Calculated properties

| Crystal | System | Functional | Remark | Harmonic wavenumber (intensity-weighted mean) [cm-1] |
|---|---|---|---|---|
| low-cristobalite SiO2(101) (single-silanol coverage: 4.9 nm⁻²) | band of the Si-O stretch of OH bonded to Si (mixed with the bend of OH bonded to Si; motion of the slab's own bonds; 2 modes per cell) at the reacting site before the step Mo(CO)6 → Mo(CO)5* + CO, A_cell = 1.6 nm² | r²SCAN+rVV10 | such values missed their lab check in r2SCAN+rVV10 | 908 |